DFT results

compound, system, method, remark, parent-crystal ΔE vs. bulk monoclinic (P21/c) [meV per cation]
"t-HfO₂ (101) slab in vacuum (P42/nmc, 5 cation layers)", "indexed with a = 3.6 Å, b = 3.6 Å, c = 5.2 Å, no adsorbates", LDA on r²SCAN+rVV10 geometries, not checked against measurements, 114.6
"free-standing Hf₀.₅Zr₀.₅O₂ slab (parent phase: monoclinic P21/c, orientation: (001), cation layers: 6)", "Hf and Zr ordered on alternate planes, bare slab with its in-plane cell relaxed, areas taken before relaxation", HSE06 on r²SCAN+rVV10 geometries, not checked against measurements, 0.1
unsupported (101) nanosheet comprising 8 cationic layers of orthorhombic Pca21-ZrO₂, "polar axis [001], NH occupying surface O sites at a coverage of 1 per 37 Å² on each face", r²SCAN on r²SCAN+rVV10 geometries, not checked against measurements, 50.0